N substituting for O close to the interface between amorphous Al₂O₃ and bixbyite In₂O₃(001), 2.5 Å away from interface 1, within the bixbyite In₂O₃
functional: TASK
remark: one site in one model; a metastable level in HSE06; includes a wider rearrangement of the stack; an unsure charge correction; the same calculation in HSE06 missed its lab check
+4/+3 thermodynamic transition level with respect to the VBM of bixbyite In₂O₃: 1.51 eV